{"formula": "the gas-phase reaction Ru(tBu-amd)2(CO)2 + NH3 → Ru(NH2)(tBu-amd)(CO)2 + HtBu-amd", "case": "tBu-amd: N,N'-di-tert-butylacetamidinato", "xc": "PBE0-D3(BJ)", "transition-state imaginary wavenumber (magnitude) [1/cm]": 802, "RTS(N-H) for bond breaking [Å]": 1.247, "RTS(Ru-N) for bond breaking [Å]": 3.206, "r‡(N···H), forming [Å]": 1.268, "r‡(Ru···N), forming [Å]": 2.114}
{"formula": "gas-phase reaction AlMe2(OiPr) + HF → AlMe2F + iPrOH", "xc": "PBE0-D3(BJ)", "transition-state imaginary wavenumber (magnitude) [1/cm]": 60, "RTS(F-H) for bond breaking [Å]": 0.958, "RTS(Al-O) for bond breaking [Å]": 1.735, "r‡(O···H), forming [Å]": 1.587, "r‡(Al···F), forming [Å]": 2.899}
{"formula": "gas-phase reaction Sc(iPr)3 → ScH(iPr)2 + propene", "xc": "PBE0-D3(BJ)", "transition-state imaginary wavenumber (magnitude) [1/cm]": 306, "RTS(C-H) for bond breaking [Å]": 1.938, "RTS(Sc-C) for bond breaking [Å]": 2.376, "r‡(Sc···H), forming [Å]": 1.885}
{"formula": "gas-phase reaction (CH3)3CNH2 → CH3C(CH2)CH3 + NH3", "xc": "PBE0-D3(BJ)", "ν_imag of the transition state (magnitude) [1/cm]": 1029, "r(C···H) of the scissile bond in the transition structure [Å]": 1.738, "r(C···N) of the scissile bond in the transition structure [Å]": 1.617, "d(N–H) at the transition state for the incipient bond [Å]": 1.121}
{"formula": "gas-phase reaction SeH(NHMe) → Se + MeNH2", "xc": "PBE0-D3(BJ)", "transition-state imaginary wavenumber (magnitude) [1/cm]": 1532, "RTS(Se-H) for bond breaking [Å]": 1.572, "RTS(Se-N) for bond breaking [Å]": 1.990, "r‡(N···H), forming [Å]": 1.411}
{"formula": "the gas-phase reaction GaH2(NEtMe) → GaH3 + MeN=CHMe", "xc": "PBE0-D3(BJ)", "transition-state imaginary wavenumber (magnitude) [1/cm]": 682, "RTS(C-H) for bond breaking [Å]": 1.690, "RTS(Ga-N) for bond breaking [Å]": 2.055, "r‡(Ga···H), forming [Å]": 1.694}
{"formula": "gas-phase reaction SiMeCl3 + NH3 → SiMeCl2(NH2) + HCl", "xc": "PBE0-D3(BJ)", "transition-state imaginary wavenumber (magnitude) [1/cm]": 152, "RTS(N-H) for bond breaking [Å]": 1.087, "RTS(Si-Cl) for bond breaking [Å]": 2.895, "r‡(Cl···H), forming [Å]": 1.834, "r‡(Si···N), forming [Å]": 1.847}
{"formula": "the gas-phase reaction AsH2(tBu) → AsH + isobutane", "xc": "PBE0-D3(BJ)", "transition-state imaginary wavenumber (magnitude) [1/cm]": 363, "RTS(As-H) for bond breaking [Å]": 1.609, "RTS(As-C) for bond breaking [Å]": 2.417, "r‡(C···H), forming [Å]": 1.317}
{"formula": "the gas-phase reaction Al(C2H5)2(CH3) → AlH(C2H5)(CH3) + C2H4", "xc": "PBE0-D3(BJ)", "ν_imag of the transition state (magnitude) [1/cm]": 612, "r(C···H) of the scissile bond in the transition structure [Å]": 1.759, "r(Al···C) of the scissile bond in the transition structure [Å]": 2.158, "d(Al–H) at the transition state for the incipient bond [Å]": 1.67}
{"formula": "the gas-phase reaction Mo(NtBu)2(OiPr)2 → Mo(NtBu)2H(OiPr) + Me2CO", "xc": "PBE0-D3(BJ)", "transition-state imaginary wavenumber (magnitude) [1/cm]": 157, "RTS(C-H) for bond breaking [Å]": 1.962, "RTS(Mo-O) for bond breaking [Å]": 2.311, "r‡(Mo···H), forming [Å]": 1.765}
{"formula": "the gas-phase reaction Ge(NEtMe)4 → Ge(NHMe)(NEtMe)3 + C2H4", "xc": "PBE0-D3(BJ)", "transition-state imaginary wavenumber (magnitude) [1/cm]": 808, "RTS(C-H) for bond breaking [Å]": 1.745, "RTS(N-C) for bond breaking [Å]": 1.562, "r‡(N···H), forming [Å]": 1.127}
{"formula": "gas-phase reaction Rh(thd)(CO)2 + H2 → RhH(CO)2 + Hthd", "case": "thd: 2,2,6,6-tetramethyl-3,5-heptanedionato", "xc": "ωB97M-V", "transition-state imaginary wavenumber (magnitude) [1/cm]": 428, "H-H distance of the breaking bond at the TS [Å]": 0.880, "RTS(Rh-O) for bond breaking [Å]": 2.969, "r‡(O···H), forming [Å]": 1.491, "r‡(Rh···H), forming [Å]": 1.744}